First-principles data

Al substituting for Cu at the Σ5 (310)[001] symmetric tilt grain boundary in θ-CuAl₂, antisite coverage of 1 atom per 0.91 nm²
functional: r2SCAN
remark: not checked against measurements
lowest segregation energy, referenced to a substitutional site in bulk CuAl₂ (negative values favour segregation): -0.03 eV